[DFT-PBEsol] magnesium rhodium platinum boride MgRh2PtB (P4/mmm), P replacing B, site fraction 1/8: electronic DOS in a window of about ±0.4 eV centered on the Fermi energy = 0.597 states/eV per atom
[DFT-r2SCAN] MgRu2Sn2 (P4/mbm), neutral Mg-on-Ru antisite, 30-atom cell: electronic DOS in a window of about ±0.4 eV centered on the Fermi energy = 0.375 states/eV per atom
[optB86b-vdW] Ti3Ru intermetallic (Cmcm): electronic DOS in a window of about ±0.4 eV centered on the Fermi energy = 1.069 states/eV per atom
[DFT-PBEsol] titanium tin hydride Ti3SnH (Pm-3m), neutral vacant H site, simulation box of 35 atoms: electronic DOS in a window of about ±0.4 eV centered on the Fermi energy = 1.067 states/eV per atom
[r2SCAN+D4] B7N5P2 (R3m): electronic DOS in a window of about ±0.4 eV centered on the Fermi energy = 0.052 states/eV per atom
[DFT (LDA)] Sr2Ag4SbAs3 (C222): electronic DOS in a window of about ±0.4 eV centered on the Fermi energy = 0.250 states/eV per atom
[DFT-r2SCAN] Mg6LaCu2 intermetallic (P4/mmm): electronic DOS in a window of about ±0.4 eV centered on the Fermi energy = 0.523 states/eV per atom
[r2SCAN+D3(BJ)] Ta4Hf4TeSe3 (I4mm): electronic DOS in a window of about ±0.4 eV centered on the Fermi energy = 0.545 states/eV per atom, energy of mixing ΔE_mix (reference states: HfTaSe and HfTaTe, both in space group P4/nmm) = 3.396 meV per atom
[DFT-r2SCAN] Sr4Pt3P (Pmm2): electronic DOS in a window of about ±0.4 eV centered on the Fermi energy = 0.289 states/eV per atom
[BEEF-vdW] HfZr4C2N3 (I4mm), Ta substituting for Zr (site 3 of 4), 1 in 20: electronic DOS in a window of about ±0.4 eV centered on the Fermi energy = 0.282 states/eV per atom
[DFT-HSE06] ScIrAu2 intermetallic (P4/mmm): electronic DOS in a window of about ±0.4 eV centered on the Fermi energy = 0.136 states/eV per atom
[DFT-PBEsol] silver indium tin telluride Ag2InSnTe4 (I-42m), Bi replacing Ag, site fraction 1/8: electronic DOS in a window of about ±0.4 eV centered on the Fermi energy = 0.274 states/eV per atom
[optB88-vdW] niobium tin platinum sulfide NbSnPtS6 (P3m1): electronic DOS in a window of about ±0.4 eV centered on the Fermi energy = 0.231 states/eV per atom
[DFT-r2SCAN] Pd9CuBi2 intermetallic (P4/mmm), Ni replacing Pd (site 4 of 4), site fraction 1/18: electronic DOS in a window of about ±0.4 eV centered on the Fermi energy = 0.576 states/eV per atom, spin polarization P close to the Fermi level = -14.55 %, total magnetic moment per cell = 1.377 Bohr magnetons, largest on-site spin moment = 0.874 Bohr magnetons
[DFT-PBEsol] Al3InN2P2 (P3m1): electronic DOS in a window of about ±0.4 eV centered on the Fermi energy = 0.116 states/eV per atom
[DFT-PBEsol] Nb5B2P (I4/mcm), Se replacing P, 25% Se-doped: electronic DOS in a window of about ±0.4 eV centered on the Fermi energy = 0.314 states/eV per atom
[rVV10] Pd4Te5S3 (P3m1): electronic DOS in a window of about ±0.4 eV centered on the Fermi energy = 0.491 states/eV per atom
[r2SCAN+D3(BJ)-ATM] silver indium antimonide Ag6InSb (P4/mmm), Au replacing Ag (next to 8 Ag, 2 In and 2 Sb), site fraction 1/24: electronic DOS in a window of about ±0.4 eV centered on the Fermi energy = 0.256 states/eV per atom
[DFT-PBEsol] Mg3TaIr4 (P4/mmm), neutral Mg-on-Ta antisite, 32-atom cell: electronic DOS in a window of about ±0.4 eV centered on the Fermi energy = 0.376 states/eV per atom
[DFT-PBEsol] MoFeLiO4Cl (P2_1/m), In replacing Fe, site fraction 1/4: electronic DOS in a window of about ±0.4 eV centered on the Fermi energy = 0.335 states/eV per atom, spin polarization P close to the Fermi level = -98.04 %, total magnetic moment per cell = 11 Bohr magnetons, largest on-site spin moment = 3.258 Bohr magnetons
[DFT-r2SCAN] Y3PdIn2Al3 intermetallic (P31m), neutral interstitial B, simulation box of 27 atoms: electronic DOS in a window of about ±0.4 eV centered on the Fermi energy = 0.345 states/eV per atom
[WC] rutile VO2, S replacing O, site fraction 1/16: electronic DOS in a window of about ±0.4 eV centered on the Fermi energy = 0.407 states/eV per atom, spin polarization P close to the Fermi level = 81.57 %, total magnetic moment per cell = 7.926 Bohr magnetons, largest on-site spin moment = 1.303 Bohr magnetons
[mBEEF] Cu3AsS4 (P-43m), Sc substituting for As, 1 in 4: electronic DOS in a window of about ±0.4 eV centered on the Fermi energy = 0.467 states/eV per atom
[DFT-PBEsol] yttrium palladium silicide Y3Pd2Si3 (P2_1/m), neutral vacant Si site (4-fold site), simulation box of 32 atoms: electronic DOS in a window of about ±0.4 eV centered on the Fermi energy = 0.528 states/eV per atom
[DFT-HSE06] Ba2TiRuO6 (Cmmm), La substituting for Ba, 1 in 6 (remark: doubtful: the cells may be in different spin or electronic states, so their differences needn't come from the stated change): electronic DOS in a window of about ±0.4 eV centered on the Fermi energy = 0.043 states/eV per atom
[DFT-HSE06] tantalum niobium iron boride TaNbFe2B2 (Amm2), Cu replacing Fe (next to 1 B, 4 Fe, 1 Nb and 4 Ta), site fraction 1/10: electronic DOS in a window of about ±0.4 eV centered on the Fermi energy = 0.241 states/eV per atom, spin polarization P close to the Fermi level = -14.53 %, total magnetic moment per cell = 20.55 Bohr magnetons, largest on-site spin moment = 3.025 Bohr magnetons
[DFT-HSE06] BaPd2Ag4 intermetallic (I4/mmm), neutral vacant Ag site, simulation box of 28 atoms: electronic DOS in a window of about ±0.4 eV centered on the Fermi energy = 0.247 states/eV per atom
[OFR2] hafnium indium nitride Hf4InN3 (P6_3/mmc), neutral In-on-Hf antisite (6-fold site), simulation box of 48 atoms: electronic DOS in a window of about ±0.4 eV centered on the Fermi energy = 0.234 states/eV per atom
[DFT-r2SCAN] Sr4GaSi3 (Pmm2), Al substituting for Si (site 1 of 3), 1 in 12: electronic DOS in a window of about ±0.4 eV centered on the Fermi energy = 0.343 states/eV per atom
[r2SCAN+D3(BJ)+SOC] Au2Cu3InSn6 intermetallic (Cm): electronic DOS in a window of about ±0.4 eV centered on the Fermi energy = 0.342 states/eV per atom
[DFT (LDA)] RuIrCo intermetallic (I4mm): electronic DOS in a window of about ±0.4 eV centered on the Fermi energy = 1.350 states/eV per atom, spin polarization P close to the Fermi level = -1.29 %, largest on-site spin moment = 0.590 Bohr magnetons
[HSEsol] D022 VPd3 (I4/mmm): electronic DOS in a window of about ±0.4 eV centered on the Fermi energy = 0.382 states/eV per atom, spin polarization P close to the Fermi level = 13.84 %, largest on-site spin moment = 1.228 Bohr magnetons